Computed values

Ti₂CoPt [#123] by r2SCAN → magnon energy bandwidth 253 meV